{"compound": "trigonal Cl6CuInTi", "space_group": "P312", "system": "+1.5% biaxial strain in the (0001) plane", "method": "HSE06", "a-axis lattice constant [Å]": 6.547, "c lattice constant [Å]": 6.737, "density ρ [g/cc]": 2.914, "average nearest-neighbour interatomic distance [Å]": 2.468, "shortest Cu–X distance (X in the first shell) [Å]": 2.570, "first-shell Cu bond distance (max.) [Å]": 2.570}